We ran r2SCAN, for the best-conducting or the mean polarisation on Li2AuSn (F-43m) and found that its lowest plasmon energy for the electric field along the most conductive direction or averaged over directions is 2.27 eV.
We ran r2SCAN, for the best-conducting or the mean polarisation on Ti2O2N (C2/m) and found that its lowest plasmon energy for the electric field along the most conductive direction or averaged over directions is 1.93 eV.